Simulation summary

At the DFT-LDA level, a (0 1 0) slab of monoclinic Ga2S3 (6.3 Å slab) shows a calculated band gap Eg of 1.9 eV. When bulk Ga2S3 (Cc) is measured, the band gap is 3.2 eV.

According to DFT (PBE), a (1 0 0) slab of Hf2CSi (Pmn2_1) (6.4 Å slab) has a work function Φ of 3.8 eV.

According to WC, Ga3Al3As2P4 (Cm) has an atomic volume of 21 Å3/atom.

According to MACE-MPA-0 (machine-learned potential), ZnCoRuGe (F-43m) has a bulk modulus of 190 GPa.

According to PBE+D3(BJ), a neutral S-on-Se antisite (site 2 of 3) in Ga4Se3S (P3m1) (32-atom cell, from the pure elements) has a formation enthalpy of -0.3 eV.

At the r2SCAN meta-GGA level, the point defect Co_i^{×} in ZnCoTe2 (P-4m2) (+3% biaxial (001) strain, 32-atom supercell, elemental reference states) (remark: doubtful: it includes the strain energy of another functional's geometry) shows a formation enthalpy of 1.4 eV.

According to DFT-LDA, a (001)-oriented slab of FeB (~7 Å thick) has a net spin moment of 0.6 Bohr magnetons per atom.

According to MACE-MPA-0 (machine-learned potential), SnRh3La3Sb2 (Amm2) has a polycrystalline shear modulus in the Voigt-Reuss-Hill approximation of 33.86 GPa, a Young's modulus E in the Hill approximation of 90.42 GPa, a max. Γ phonon freq. (computed cell) of 169.8 cm^-1, an enthalpy of mixing ΔH_mix from the P-62m end members LaRhSn and LaRhSb of -5.060 meV per atom, a Voigt-Reuss-Hill Poisson ratio ν_VRH of 0.335 and a polycrystalline longitudinal sound velocity of 3.979 km/s.

At the DFT (PBE) level, a (1 0 1) slab of AlZr2 (I4/mcm) (12.7 Å slab) shows a work function Φ of 3.6 eV.

At the HSE06@PBE level, Sn2PbBaF8 (C2/m) shows a calculated minimum vertical band gap of 5.136 eV.

At the EAM (force field) level, a (11-20) slab of AgAu (R-3m) (4.3 Å slab) shows a specific surface energy of 1.2 J/m².

According to DFT (PBEsol), ordered Ga0.8Al0.2N (R3m) has an a of 3.163 Å and a lattice parameter c of 38.73 Å.

According to DFT (PBEsol), a (11-20)-oriented slab of ordered InP0.5Sb0.5 (~8 Å thick, indexed on the ordered crystal's axes, outermost P replaced by N) has a work function Φ of 4.3 eV.

At the MACE-MPA-0+D3(BJ) (machine-learned potential) level, the point defect Y_Sr (12-fold site) in Ruddlesden–Popper Ti2Sr3O7 (substituted fraction x = 1/6) shows a substitution energy E_sub of -0.5 eV.

According to DFT (PBEsol), YLaO3 (P2/m) has a calculated band gap Eg of 3.7 eV.

At the EAM (force field) level, Al5Cu3Au2 (C2/m) (remark: doubtful: it relaxed to a cell whose proportions differ from the given one's by over 8%) shows a polycrystalline shear modulus in the Voigt-Reuss-Hill approximation of 17.03 GPa and a Young's modulus E in the Hill approximation of 48.23 GPa.